Simulation summary

Formula; Case; Method; Remark; Shortest pseudocubic lattice parameter [angstrom]; Intermediate pseudocubic lattice constant [angstrom]; Pseudocubic long-axis length [angstrom]
N:HfO2 (antipolar Pbca, N on 3.12% of anion sites, compensating V_O on 1.56% of O sites); fully relaxed Hf32O61N2 supercell; r²SCAN; not checked against measurements; 5.012; 5.082; 5.227
ZrO2, tetragonal, S.G. P42/nmc; polar-phase (001) in-plane lattice, ε_∥ = -3%, this phase in its lowest-energy epitaxial orientation; r2SCAN+rVV10; not checked against measurements; 4.909; 5.113; 5.245
t-Hf0.5Zr0.5O2 (space group P42/nmc) co-doped with 3.12% Al and 3.12% Sc on cation sites plus 1.56% compensating V_O per O site; no applied stress, one SQS realization with cell contents Hf15Zr15AlScO63; HSE06; "not checked against measurements; the tetragonal cell is distorted, and is tetragonal only on average"; 5.065; 5.078; 5.180
monoclinic (P21/c) Hf0.5Zr0.5O2 with Mg on 3.12% of the cation sites and W on 3.12% of the cation sites; stress-free, one quasi-random Hf15Zr15MgWO64 cell; HSE06; not checked against measurements; 5.131; 5.171; 5.309
charge-compensated Ga-doped tetragonal ZrO2 (P42/nmc) with Ga on 6.25% of cation sites and vacancies on 1.56% of O sites; epitaxially strained to the (111) plane of the polar phase at 0% biaxial strain, in its own lowest-energy orientation, single Zr30Ga2O63 SQS; r²SCAN; not checked against measurements; 5.082; 5.089; 5.231
Ge-doped t-ZrO2 (P42/nmc, 12.5% Ge on cation sites); no applied stress, one SQS realization with cell contents Zr28Ge4O64; r²SCAN; "not checked against measurements; the tetragonal cell is distorted, and is tetragonal only on average"; 5.048; 5.065; 5.264
antipolar orthorhombic (Pbca) Hf0.5Zr0.5O2 with Y on 6.25% of the cation sites and compensating vacancies on 1.56% of the O sites; clamped to the polar phase's (111) plane at +3% biaxial strain, in its own lowest orientation, one quasi-random Hf15Zr15Y2O63 cell; LDA; not checked against measurements; 5.059; 5.099; 5.253
P21/c Hf0.5Zr0.5O2 co-doped with 12.5% Al and 6.25% Ce on the cation sublattice, charge-compensated by vacancies on 3.12% of O sites; no applied stress, one SQS realization with cell contents Hf13Zr13Al4Ce2O62; r²SCAN; not checked against measurements; 5.115; 5.151; 5.317
orthorhombic antipolar Hf0.5Zr0.5O2 (space group No. 61, Pbca) containing titanium on 6.25% of its cation sites; epitaxially strained to the (111) plane of the polar phase at +1% biaxial strain, in its own lowest-energy orientation, single Hf15Zr15Ti2O64 SQS; r²SCAN; not checked against measurements; 5.036; 5.087; 5.266
non-polar orthorhombic (Pbcn) HfO2 with Zr on 75% of the cation sites; stress-free, one quasi-random Zr24Hf8O64 cell; PBEsol; -; 4.966; 5.197; 5.684
monoclinic (P21/c) Hf0.5Zr0.5O2 with Sr on 3.12% of the cation sites and compensating vacancies on 1.56% of the O sites; clamped to the polar phase's (001) plane at 0% biaxial strain, in its own lowest orientation, one quasi-random Zr16Hf15SrO63 cell; r2SCAN+rVV10; not checked against measurements; 5.046; 5.262; 5.277
antipolar orthorhombic (Pbca) ZrO2 co-doped with 6.25 cat.% Y and 6.25 cat.% Nb; epitaxially strained to the (001) plane of the polar phase at -2% biaxial strain, in its own lowest-energy orientation, single Zr28Y2Nb2O64 SQS; r2SCAN+rVV10; not checked against measurements; 4.968; 5.170; 5.267
centrosymmetric orthorhombic (Pbcn) HfO2 with Ti dopants on 12.5% of the metal sites; no applied stress, one SQS realization with cell contents Hf28Ti4O64; r2SCAN+rVV10; not checked against measurements; 4.861; 5.161; 5.679
charge-compensated Ca-doped tetragonal HfO2 (P42/nmc) with Ca on 3.12% of cation sites and vacancies on 1.56% of O sites; epitaxially strained to the (111) plane of the polar phase at -2% biaxial strain, in its own lowest-energy orientation, single Hf31CaO63 SQS; r²SCAN; "not checked against measurements; the tetragonal cell is distorted, and is tetragonal only on average"; 5.113; 5.116; 5.266
charge-compensated Yb-doped tetragonal Hf0.5Zr0.5O2 (P42/nmc) with Yb on 18.8% of cation sites and vacancies on 4.69% of O sites; no applied stress, one SQS realization with cell contents Hf13Zr13Yb6O61; r²SCAN; "not checked against measurements; the tetragonal cell has distorted in this method; nearer to cubic than to tetragonal"; 5.123; 5.140; 5.140
antipolar orthorhombic (Pbca) HfO2 with Ce on 6.25% of the cation sites, with the dopants filling adjacent cation planes in turn, normal to the polar phase's c axis; fully relaxed Hf30Ce2O64 supercell; PBEsol; -; 5.023; 5.071; 5.236
antipolar orthorhombic (Pbca) HfO2 with Al on 6.25% of the cation sites, Y on 6.25% of the cation sites and compensating vacancies on 3.12% of the O sites; stress-free, one quasi-random Hf28Al2Y2O62 cell; LDA; not checked against measurements; 4.971; 5.006; 5.147
nonpolar orthorhombic Pbcn polymorph of HfO2 at an Be cation fraction of 3.12% and a compensating O-vacancy site fraction of 1.56%; no applied stress, one SQS realization with cell contents Hf31BeO63; PBEsol; not checked against measurements; 4.917; 5.192; 5.696
vacancy-compensated Gd-doped ZrO2 (monoclinic, P21/c) with 12.5% Gd on cation sites and 3.12% vacancies on O sites; epitaxially strained to the (001) plane of the polar phase at 0% biaxial strain, in its own lowest-energy orientation, single Zr28Gd4O62 SQS; LDA; not checked against measurements; 5.064; 5.228; 5.281
t-ZrO2 (space group P42/nmc) co-doped with 12.5% La and 6.25% Ge on cation sites plus 3.12% compensating V_O per O site; no applied stress, one SQS realization with cell contents Zr26La4Ge2O62; HSE06; "not checked against measurements; the tetragonal cell is distorted, and is tetragonal only on average"; 5.157; 5.179; 5.202
antipolar orthorhombic (Pbca) ZrO2 doped with 3.12 cat.% Sr, charge-compensated by oxygen vacancies on 1.56% of the O sites; no applied stress, one SQS realization with cell contents Zr31SrO63; PBEsol; not checked against measurements; 5.028; 5.099; 5.260
Ce-doped t-HfO2 (P42/nmc, 18.8% Ce on cation sites); no applied stress, one SQS realization with cell contents Hf26Ce6O64; LDA; the tetragonal cell is distorted, and is tetragonal only on average; 5.096; 5.098; 5.154
antipolar orthorhombic (Pbca) ZrO2 doped with 3.12 cat.% Ca, charge-compensated by oxygen vacancies on 1.56% of the O sites; epitaxially strained to the (111) plane of the polar phase at +1% biaxial strain, in its own lowest-energy orientation, single Zr31CaO63 SQS; LDA; not checked against measurements; 5.024; 5.068; 5.240
charge-compensated Ba-doped tetragonal Hf0.5Zr0.5O2 (P42/nmc) with Ba on 6.25% of cation sites and vacancies on 3.12% of O sites; epitaxially strained to the (001) plane of the polar phase at -2% biaxial strain, in its own lowest-energy orientation, single Hf15Zr15Ba2O62 SQS; LDA; "not checked against measurements; the tetragonal cell is distorted, and is tetragonal only on average"; 4.892; 5.136; 5.191
polar orthorhombic (Pca21) ZrO2 with Mg on 3.12% of the cation sites and compensating vacancies on 1.56% of the O sites; epitaxially strained to the (111) plane of the polar phase at +2% biaxial strain, in its own lowest-energy orientation, single Zr31MgO63 SQS; LDA; not checked against measurements; 5.059; 5.067; 5.244
monoclinic P21/c HfO2 doped with 18.8% Ti on the cation sites; no applied stress, one SQS realization with cell contents Hf26Ti6O64; HSE06; not checked against measurements; 5.074; 5.117; 5.280
monoclinic (P21/c) Hf0.5Zr0.5O2 with La on 6.25% of the cation sites, Sc on 6.25% of the cation sites and compensating vacancies on 3.12% of the O sites; stress-free, one quasi-random Hf14Zr14La2Sc2O62 cell; PBEsol; not checked against measurements; 5.155; 5.205; 5.290
polar orthorhombic (Pca21) HfO2 with Sr on 3.12% of the cation sites and compensating vacancies on 1.56% of the O sites; epitaxially strained to the (001) plane of the polar phase at -1% biaxial strain, in its own lowest-energy orientation, single Hf31SrO63 SQS; LDA; not checked against measurements; 4.932; 5.055; 5.141
antipolar orthorhombic (Pbca) Hf0.5Zr0.5O2 doped with 6.25 cat.% Sc, charge-compensated by oxygen vacancies on 1.56% of the O sites; no applied stress, one SQS realization with cell contents Hf15Zr15Sc2O63; LDA; not checked against measurements; 4.968; 5.027; 5.185
monoclinic (P21/c) HfO2 with Sr on 6.25% of the cation sites and compensating vacancies on 3.12% of the O sites; stress-free, one quasi-random Hf30Sr2O62 cell; HSE06; not checked against measurements; 5.162; 5.183; 5.345
antipolar orthorhombic ZrO2 (space group Pbca) in which tantalum substitutes for 3.12% of the cations and nitrogen for 1.56% of the anions; no applied stress, one SQS realization with cell contents Zr31TaO63N; r2SCAN+rVV10; not checked against measurements; 5.028; 5.082; 5.255
non-polar orthorhombic (Pbcn) HfO2 with Ge on 25% of the cation sites; stress-free, one quasi-random Hf24Ge8O64 cell; r²SCAN; not checked against measurements; 4.804; 5.085; 5.597